Calculated properties

Compound  Symmetry  Case  Method  Result
InNi2Pr  Pmma, no. 51  -  LDA+U  density of states N(E) averaged over approximately E_F ± 0.4 eV 0.625 states/eV per atom; spin polarisation of the electronic states near the Fermi level 3.87 %; maximum spin magnetic moment on a single atom 1.939 μB
ZrPdCuIn  P42/mmc  -  LDA  density of states N(E) averaged over approximately E_F ± 0.4 eV 0.441 states/eV per atom
InHfSc2  P4/mmm, no. 123  -  v2-sregTM  density of states N(E) averaged over approximately E_F ± 0.4 eV 0.969 states/eV per atom
Z phase (CrNbN)  -  -  OFR2  density of states N(E) averaged over approximately E_F ± 0.4 eV 0.383 states/eV per atom
Zr2Hf2C3S  Cmmm, no. 65  (1,1) superlattice  HSE06  density of states N(E) averaged over approximately E_F ± 0.4 eV 0.204 states/eV per atom
BiInCdSe  R3m, no. 160  -  r²SCAN  density of states N(E) averaged over approximately E_F ± 0.4 eV 0.066 states/eV per atom
CoFeRu4Sc6  Pmmm, no. 47  (1,1) superlattice  AM05  density of states N(E) averaged over approximately E_F ± 0.4 eV 0.901 states/eV per atom; spin polarisation of the electronic states near the Fermi level -25.74 %; maximum spin magnetic moment on a single atom 1.825 μB
VB (vanadium monoboride)  Pnma, no. 62  -  TPSS  density of states N(E) averaged over approximately E_F ± 0.4 eV 0.299 states/eV per atom
Gd3InO  Pm-3m  -  HSE06  density of states N(E) averaged over approximately E_F ± 0.4 eV 0.463 states/eV per atom; spin polarisation of the electronic states near the Fermi level 33.98 %; maximum spin magnetic moment on a single atom 7.034 μB
ordered Zr2Se0.5S0.5  C2/m, no. 12  -  HSE12s  density of states N(E) averaged over approximately E_F ± 0.4 eV 0.432 states/eV per atom
Ta5VPdAu  Pmm2  3 + 3 superlattice  r²SCAN  density of states N(E) averaged over approximately E_F ± 0.4 eV 0.871 states/eV per atom; spin polarisation of the electronic states near the Fermi level 15.83 %; maximum spin magnetic moment on a single atom 1.421 μB
V2CoNiSi2  P-3m1  2 + 2 superlattice  rSCAN  density of states N(E) averaged over approximately E_F ± 0.4 eV 0.896 states/eV per atom